First-principles data

crystal, space group, system, method, remark, surface energy [J/m2]
Mg2Sc2Ag3, R-3m, "(0001) surface, 14.2 Å film", DFT-PBEsol, -, 0.83
RuH, Fm-3m, "(110) surface, 9.8 Å film", DFT-HSE06, doubtful: it includes the strain energy of another functional's geometry, 2.60
Fe2CoNi3, Cmmm, "(010) surface, 15.7 Å film", WC, doubtful: it includes the strain energy of another functional's geometry, 2.96
tetragonal SrPd4Si2, P42/mnm, "(001) surface, film 5.6 angstroms in thickness", r²SCAN+SOC, doubtful: it includes the strain energy of another functional's geometry, 1.32
tetragonal Pd3Cu2, P4/mmm, "(001) surface, film 9.0 angstroms in thickness", HSEsol, doubtful: it includes the strain energy of another functional's geometry, 1.71
monoclinic Nb2Mo2CN3, P2/m, "(110) surface, film 12.7 angstroms in thickness", WC, doubtful: it includes the strain energy of another functional's geometry, 2.74
LaPt2Zn4, P42/mnm, "(001) surface, 10.5 Å film", DFT-r2SCAN, -, 1.33
rhombohedral In3Ga2As2Sb3, R3m, "(11-20) surface, film 8.8 angstroms in thickness", DFT-PBEsol, -, 0.47
Co2Ge, P4/nmm, "(001) surface, 11.7 Å film", DFT-HSE06, doubtful: it includes the strain energy of another functional's geometry, 1.20
orthorhombic Ag2Te3, Immm, "(001) surface, film 5.0 angstroms in thickness", r²SCAN+SOC, doubtful: it includes the strain energy of another functional's geometry, 0.25
tetragonal Pt4Pd4Bi, I4/mmm, "(100) surface, film 16.9 angstroms in thickness", DFT-PBEsol, -, 1.90
monoclinic BaPbHgO2Br2, Cm, "(010) surface, film 4.1 angstroms in thickness", DFT-HSE06, -, 0.22
cubic ZrCoNiSn, F-43m, "(110) surface, film 8.8 angstroms in thickness", DFT (LDA), doubtful: it includes the strain energy of another functional's geometry, 1.75
orthorhombic Zn2CdS3, Cmc21, "(110) surface, film 17.5 angstroms in thickness", DFT (LDA), doubtful: it includes the strain energy of another functional's geometry, 0.56
orthorhombic Y3GaSi3, Imm2, "(100) surface, film 9.7 angstroms in thickness", r²SCAN+SOC, doubtful: it includes the strain energy of another functional's geometry, 1.24
orthorhombic Ca2PF, Pmmn, "(010) surface, film 10.6 angstroms in thickness", optB88-vdW, -, 1.05
GaAl4PAs4, Cm, "(010) surface, 8.0 Å film", rSCAN, doubtful: it includes the strain energy of another functional's geometry, 0.85
MoPd5, Cmmm, "(010) surface, 11.6 Å film", DFT (LDA), doubtful: it includes the strain energy of another functional's geometry, 1.94
CaLaNiCu, Amm2, "(110) surface, 5.7 Å film", optPBE-vdW, doubtful: it includes the strain energy of another functional's geometry, 0.74
tetragonal Ti4AuZn, P4/mmm, "(110) surface, film 6.4 angstroms in thickness", BLYP, doubtful: it includes the strain energy of another functional's geometry, 1.71
pyrite-type magnesium ditelluride, Pa-3, "(110) surface, film 7.4 angstroms in thickness", revTPSS, doubtful: it includes the strain energy of another functional's geometry, 0.51
Ni2AuIn2, P4/mbm, "(101) surface, 12.0 Å film", AM05, doubtful: it includes the strain energy of another functional's geometry, 1.47
cubic BaNiSn, P213, "(001) surface, film 13.7 angstroms in thickness", DFT-PBEsol, doubtful: this method may have relaxed the cell to another structure than the given one, 0.85
MgVRu2, P4/mmm, "(110) surface, 8.4 Å film", TM, doubtful: it includes the strain energy of another functional's geometry, 2.69